Simulation summary

the reaction Mo(C6H6)(CO)3(g) + 3/2 H2O2(g) → Mo(s) + C6H6(g) + 3 CO2(g) + 3/2 H2(g) by ωB97M-V with measured sublimation enthalpies (remark: this method missed its lab check) => ΔH_rxn(298 K) -6.35 eV
polar orthorhombic (Pca2_1) Hf0.5Zr0.5O2, Y on 3.12% of cation sites, Gd on 3.12% of cation sites, compensating O vacancies on 1.56% of O sites, unstressed, a single quasi-random Hf15Zr15YGdO63 supercell, uniform P reversal in which polar and spacer layers trade places by r2SCAN+rVV10 (remark: not checked against measurements) => transition-state energy for polarization switching, relative to the initial polar state 48.7 meV per formula unit, energy difference between the reversed and initial states at fixed dopant positions 17.1 meV per formula unit, spontaneous polarization Ps (half the switched charge along c) 48.5 μC/cm²
PdAsSe (P2_13, No. 198), relaxed using the r2SCAN functional by HSE06 + Boltzmann transport with a constant mean free path (remark: the same calculation in r2SCAN missed its lab check; the mean Hall coefficient's sign depends on the scattering that is assumed) => ordinary RH (295 K, B → 0) 3.58 ×10⁻¹⁰ m³/C
gas-phase reaction TiCp2Cl2 + H2O → TiCpCl2(OH) + CpH by transition-state theory on PBE0-D3(BJ) (remark: not checked against measurements; the barrier from the reactants' complex may be much higher) => log10 k_eff (s⁻¹) per molecule at 100 Pa co-reactant pressure and 200 °C -6.8, log10 k_eff (s⁻¹) per molecule at 100 Pa co-reactant pressure and 300 °C -5.1, log10 k_eff (s⁻¹) per molecule at 100 Pa co-reactant pressure and 400 °C -3.9
a-HfO2 (6.7 OH/nm²), reaction O-H* + HfCp(OMe)3 → O-Hf(C5H5)(OMe)2* + MeOH (HfCp(OMe)3 = (cyclopentadienyl)trimethoxohafnium) at a full inhibitor layer of bis(dimethylamino)dimethylsilane (bound by SiMe2(NMe2)2 + H* → SiC4H12N* + C2H7N; 1.7 per nm²), 1.19 nm² supercell, gas pressure 10 Pa by transition-state theory on r2SCAN+rVV10 (remark: not checked against measurements; from a constrained structure, not a true saddle; includes a rearrangement of the surface; one patch of a glass that a learned potential made; the top may be a constrained point on the way into the layer; with estimated vibrations) => common logarithm of the net per-site reaction rate in s⁻¹ at 150 °C, competition from other reactions ignored -7.5, common logarithm of the net per-site reaction rate in s⁻¹ at 250 °C, competition from other reactions ignored -7.6, common logarithm of the net per-site reaction rate in s⁻¹ at 350 °C, competition from other reactions ignored -7.6
CO on the silicon-terminated PtSi(011) surface, Miller index referred to axes b < a < c by rev-vdW-DF2 => adsorption zero-point energy difference, adsorbed minus free state 0.06 eV, net Bader charge of the adsorbate -0.48 e, work function shift on adsorption at 1 adsorbate per 1.58 nm² -0.10 eV, top harmonic vibrational frequency of the adsorbed species 1973 1/cm
methylated amorphous SiO2 (a model of SiOCH), with 2.8 Si-CH3 and 1.4 OH per nm², carrying the product of O-H* + Ru(PhEt)(Et-chd) → O-Ru(PhEt)(Et-chd·H)*, reaction Ru(PhEt)(Et-chd·H)* + H2 → RuH(PhEt)* + Et-chd·H2, 1.45 nm² supercell, gas pressure 10 Pa by transition-state theory on r2SCAN+rVV10 (remark: not checked against measurements; a higher saddle may lie on the way; a lower path may exist; an unconfirmed saddle; its electronic state is in doubt; one patch of a glass that a learned potential made; the slab may have a lower form; with estimated vibrations) => common logarithm of the net per-site reaction rate in s⁻¹ at 150 °C, competition from other reactions ignored -12.5, common logarithm of the net per-site reaction rate in s⁻¹ at 250 °C, competition from other reactions ignored -9.5, common logarithm of the net per-site reaction rate in s⁻¹ at 350 °C, competition from other reactions ignored -7.5, common logarithm of the net per-site reaction rate in s⁻¹ at 450 °C, competition from other reactions ignored -6.1
[Sn(NH3)5]²⁺ in aqueous solution, roughly square pyramidal, singlet by B3LYP-D4/C-PCM with no outer waters => length of the N–H bond to the most positive H atom 1.024 Å, ZPE correction 491.4 kJ/mol, Sn coordination number 5
amorphous SiN:H containing 20 at.% hydrogen (modeled as Si44N62H26), reaction Si-H + CH3OH → Si-OCH3 + H2 of one molecule with one Si-H bond, one bond (1.47 Å) selected as representative, nearest neighbors of the attacked Si: H 1.47 Å, N 1.69 Å, N 1.70 Å, N 1.71 Å, leaving H bonded to 1 Si by rev-vdW-DF2 on r2SCAN+rVV10 geometries (remark: not checked against measurements; the glass is a bond-switching model) => ΔE(free molecule + empty glass → pre-reaction complex) -0.90 eV
gas-phase reaction Zn(C2H5)Br → Zn(C2H5) + Br by r2SCAN+rVV10//PBE0-D3(BJ) (remark: not checked against measurements) => molar reaction enthalpy at 298 K 397.2 kJ/mol
AlN (P6_3mc, No. 186), periodically ordered alloy containing 1 Mg_Al per 8 Al lattice sites, B4 parent lattice, cell formula Al7MgN8, cell symmetry P3m1, total charge 0, tensile axis [0001], uniaxial stress conditions by r2SCAN => smallest aluminum–nitrogen separation at maximum stress between atoms that were neighbours at zero strain 1.87 Å, maximum Al–N bond length at peak stress (bonds as defined in the unstrained crystal) 2.36 Å, smallest magnesium–nitrogen separation at maximum stress between atoms that were neighbours at zero strain 2.11 Å, maximum Mg–N bond length at peak stress (bonds as defined in the unstrained crystal) 2.22 Å
interstitial O at the (114)[1-10] symmetric tilt grain boundary in C11b WSi2, areal solute density 1/0.82 nm⁻² by r2SCAN (remark: not checked against measurements) => Δ(2γ_int) per solute atom in the Rice-Wang model, solute at its most stable site on either fracture surface (negative = embrittling) -2.09 eV, change in work of separation per area, solute in the most favourable surface site on either side of the fracture -0.41 J/m², surface segregation energy from an interstitial site in bulk WSi2, solute at its most stable site on either fracture surface (negative if bound) -5.05 eV